DFT results

manganese silicon nitride (Pna2₁)
functional: hybrid DFT (HSE06)
net magnetization: 0.0 μB per atom

AgGaTe2 (I-42d)
functional: r²SCAN+rVV10
(001) surface energy (lowest-energy termination): 0.46 J/m^2

AsGa₃S₃ (Cm)
functional: r²SCAN+rVV10
average volume per atom: 21 Å3/atom

C₃₆GeSi₃₅ (P3m1)
functional: DFT (r2SCAN)
average volume per atom: 10 Å3/atom

MgB2C2 (Pnma)
functional: DFT (r2SCAN)
net magnetization: 0.0 μB per atom

(101̄3)-oriented BiMg₂Te₅Zn surface (P3m1)
functional: rev-vdW-DF2
γ_surf: 0.3 J/m^2

(101̄3)-oriented Mg₂Mo₃O₈ surface (P6₃mc)
functional: r²SCAN+U
remark: may be polar
γ_surf: 1.4 J/m^2

NbO₆Re (P2₁)
functional: r²SCAN+rVV10
formation energy per atom: -2.1 eV atom⁻¹

Br₆Er₃Tb (P2/m)
functional: r²SCAN+rVV10
formation energy per atom: -1.7 eV atom⁻¹

CuMo₂Na₃O₈ (C2/m)
functional: DFT (r2SCAN)
formation energy per atom: -2.0 eV atom⁻¹

(110)-oriented Ir₃Sn₇ surface (Im3̄m)
functional: DFT (LDA)
γ_surf: 1.1 J/m^2

Ag₄Al₃Cd (P3m1)
functional: DFT-PBEsol
formation energy per atom: -0.1 eV atom⁻¹